trigonal ordered NbS0.5Se1.5 in P3m1, neutral selenium vacancy (V(Se)) (site 1 of 3), 24-atom supercell, referenced to the pure elements
functional: PBE+D3(BJ)
defect formation energy: 2.47 eV

cubic RuAl2Co (110) in Fm-3m, t_film = 6.2 Å
functional: DFT (PBEsol)
near-Fermi-level density of states (DOS, window half-width ≈ 0.2 eV): 1.074 states/eV per atom

willemite-II Si3N4 in I-43d, gallium-for-silicon substitution (Ga(Si)), substituted fraction x = 1/12
functional: DFT (PBEsol)
remark: doubtful
net spin magnetisation per cell: 0.015 Bohr magnetons
largest atomic spin magnetic moment: 0.001 Bohr magnetons

orthorhombic HfSnO4 in P21212
functional: DFT (PBE)
average volume per atom: 12.4 A^3/atom

wurtzite MgSe in P63mc, (11-20) surface, 8.4 Å film
functional: DFT (r2SCAN)
surface energy γ: 0.51 J m-2

trigonal SrBi2O6 in P-31m
functional: HSEsol
calculated VBM–CBM gap: 2.68 eV
experiment: optical gap 2.0 eV (diffuse reflectance)

PbICl, freestanding sheet
functional: revPBE
remark: doubtful
EA: 3.76 eV

monoclinic ScMnAu4 in C2/m
functional: MACE-MPA-0 (machine-learned potential)
GH: 45.31 GPa
Young's modulus (Voigt–Reuss–Hill average): 120.8 GPa
νH: 0.334
longitudinal sound velocity vl (polycrystalline): 3.653 km/s
polycrystalline shear wave velocity: 1.825 km/s
Debye characteristic temperature from elastic data: 232.3 K

cubic ordered NaZn0.5Hg0.5H3 in Fm-3m
functional: DFT (LDA)
remark: doubtful: it includes the strain energy of another functional's geometry
energy relative to the composition-weighted average of NaZnH3 and NaHgH3 in their Pm-3m forms: 16.73 meV atom⁻¹

tetragonal ordered NaZnP0.5Sb0.5 in P4mm
functional: SevenNet-l3i5 (machine-learned potential)
average volume per atom: 21.9 A^3/atom

orthorhombic SnS (010) in Pnma, t_film = 8.0 Å
functional: optB86b-vdW
remark: doubtful: it includes the strain energy of another functional's geometry
surface energy γ: 0.56 J m-2

monoclinic ordered W0.5Mo0.5Se0.5Te1.5 in C2/m, freestanding sheet, 1L nanosheet
functional: rev-vdW-DF2
mean distance to the closest neighbouring atom: 2.637 Å
vertical distance between the top and bottom atoms: 3.712 Å
a-axis lattice constant: 3.476 Å
unit cell dimension b: 6.007 Å

D0c Pt3Al (101), t_film = 8.9 Å
functional: PET-OMAD-S (machine-learned potential)
surface energy γ: 1.67 J m-2

trigonal SrAl2Si2 (11-20) in P-3m1, t_film = 6.3 Å
functional: WC
work function: 3.81 eV

rhombohedral InGaZnO4 (11-20) in R3m, t_film = 8.2 Å
functional: DFT (LDA)
mean distance to the closest neighbouring atom: 1.927 Å
extent of the slab's atomic coordinates along the surface normal: 6.768 Å
shortest interatomic distance: 1.834 Å

monoclinic Ru3Rh4 (100) in C2/m, t_film = 13.4 Å
functional: DFT (PBEsol)
remark: doubtful: it includes the strain energy of another functional's geometry
surface energy γ: 3.06 J m-2

wurtzite AlP (10-10), t_film = 6.7 Å
functional: DFT (r2SCAN)
ionization potential: 5.99 eV

AlFe2Co3 in P-3m1
functional: DFT (PBE)
magnetic moment: 1.61 μ_B/atom

KAu$_{4}$Sn$_{2}$ in I4/mcm, No. 140, Rb incorporated on the K sublattice, on 1 of 4 sublattice sites
functional: DFT (r2SCAN)
a-axis lattice constant: 9.062 Å
c lattice constant: 8.187 Å
average bond length at the dopant site (8 nearest neighbors): 3.553 Å
volume change per atom: 0.835 %

cubic Ga4PN3 in P-43m
functional: DFT (PBE)
E_form: -0.25 eV per atom

AuTl2 in I4/mcm, (101) surface, 8.9 Å film
functional: DFT (PBE)
near-Fermi-level density of states (DOS, window half-width ≈ 0.2 eV): 0.401 states/eV per atom

orthorhombic ordered Sn0.5Ge0.5Se0.5Te0.5 in Pmc21, freestanding sheet, thickness of 3 layers
functional: DFT (LDA)
remark: doubtful
EA: 3.99 eV

hexagonal Nb6AlSiC4 in P-6m2, chlorine-for-carbon substitution (Cl(C)) (site 2 of 2), substituted fraction x = 1/16
functional: SevenNet-0 (machine-learned potential)
substitutional energy: 0.70 eV

rock-salt MgO (110), t_film = 9.0 Å
functional: PET-OMAD-S (machine-learned potential)
surface energy γ: 2.32 J m-2
experiment: MgO (Fm-3m): mean surface energy 1.04 J/m² (powder, smoke particles, heat of solution)

rhombohedral ordered Ge0.25Si0.75 (11-20) in R3m, 9.7 Å slab, dangling bonds saturated with H
functional: DFT (LDA)
calculated direct gap Eg,dir: 0.927 eV

NaBi, (110) film, about 12 Å thick ({100} on the underlying cubic axes), with Ag for the outermost Na
functional: RPBE
work function: 4.26 eV

CaSb2 in P21/m, Pb substituting for Sb (6-fold site), 1 in 16
functional: DFT (PBEsol)
a-axis lattice constant: 4.540 Å
unit cell dimension b: 4.321 Å
c lattice constant: 8.649 Å
average bond length at the dopant site (6 nearest neighbors): 3.183 Å
volume change per atom: 0.793 %

orthorhombic MnNiF4 in Cmmm, neutral manganese on the nickel site (Mn(Ni)), 24-atom supercell, referenced to the pure elements
functional: revPBE
remark: doubtful: it includes the strain energy of another functional's geometry
defect formation energy: -1.90 eV

monoclinic ScInTa2O8 in Cm
functional: DFT (PBEsol)
average volume per atom: 12.8 A^3/atom

In3Al2NAs4 in R3m, (010) surface, 8.1 Å film
functional: PBE+D4
calculated VBM–CBM gap: 0.81 eV

orthorhombic NaCuHgI4 in P222
functional: DFT (PBEsol)
electron band mass: 0.42 m_e

trigonal ordered W0.5Mo0.5Se1.5Te0.5 in P3m1, arsenic-for-tellurium substitution (As(Te)) (next to 3 Mo), substituted fraction x = 1/6
functional: DFT (PBE)
remark: doubtful: it includes the strain energy of another functional's geometry
substitutional energy: 0.47 eV